Computed values

compound & theory & aluminum-bromine distance in the activated complex (bond being broken) [Å] & abs(ν_imag) at the TS, rigid slab [1/cm] & net Bader charge of the adsorbate at the transition state [e] & ZPE correction to Ea,fwd [eV] \\
\hline
the reaction AlH(CH3)Br* → AlH(CH3)* + Br* on Al-terminated γ-TiAl(110) & rev-vdW-DF2 & 3.35 & 39 & -1.29 & -0.01 \\
elementary step AlHBr* + * → AlH* + Br* on Al3Ti(110) with Al termination & rev-vdW-DF2 & 3.17 & 44 & -0.81 & -0.03 \\